{"compound": "slab model of the monoclinic ZrO2 (-111) surface (P21/c, free-standing, 5 cation layers)", "system": "44 Å² surface cell, 1 H2O added to each of the top and bottom faces", "method": "r2SCAN+rVV10", "remark": "the same calculation in HSE06 missed its lab check; sensitive to the arrangement of H; the k-mesh can miss a band edge", "ionisation energy (from the bulk band edge, mean of both faces) [eV]": 6.49}
{"compound": "nonpolar o-phase (Pbcn) HfO2 (100) film with 6 layers of metal ions and vacuum on both sides", "system": "indices based on a 4.9 × 5.7 × 5.2 Å unit cell, -1.5% in-plane biaxial strain, no adsorbates", "method": "HSE06 on r2SCAN+rVV10 geometries", "remark": "this method missed its lab check; the k-mesh can miss a band edge", "ionisation energy (from the bulk band edge, mean of both faces) [eV]": 8.76}
{"compound": "slab model of the antipolar orthorhombic Pbca Hf0.5Zr0.5O2 (010) surface (free-standing, 6 cation layers)", "system": "Miller indices referred to a 10.0 × 5.2 × 5.1 Å cell, alternating Hf and Zr planes, under +1.5% biaxial strain, clean surfaces", "method": "one-shot HSE06 on r2SCAN+rVV10 orbitals and geometries", "remark": "this method missed its lab check; the k-mesh can miss a band edge", "ionisation energy (from the bulk band edge, face with the higher vacuum level) [eV]": 9.67, "ionisation energy (from the bulk band edge, face with the lower vacuum level) [eV]": 9.63}